DFT results

At the r2SCAN+rVV10 level, tetragonal CuHg2AlSe4 (space group I-4, tetragonal) shows a volume per atom of 24.8 Å³ per atom. At the r²SCAN level, Al4As2O9 (space group Pbam) shows a volume per atom of 11.3 Å³ per atom.